cubic ordered CdSe0.25S0.75 (P-43m) by r²SCAN → magnetic moment 0.00 Bohr magnetons per atom
monoclinic Ca3V2O8 (tricalcium divanadate) (C2/c), temperature: 300 by Boltzmann equation in the hybrid HSE06 → orientation-averaged phonon thermal conductivity at room temperature calculated with the HSE06 hybrid functional 1.76 W/(m·K), lattice thermal conductivity along the least conductive direction at room temperature (BTE, HSE06) 1.66 W/(m·K), κL anisotropy (max/min) at room temperature from the HSE06 phonon BTE 1.17, phonon ⟨Γ/ω⟩ at room temperature (HSE06, BTE) 4.82 %, relative coherence contribution to the lattice thermal conductivity at room temperature (BTE, HSE06) 42.52 %; vs lab value: Ca3V2O8 (R3c): thermal conductivity 0.014 W/(cm K) (single crystal)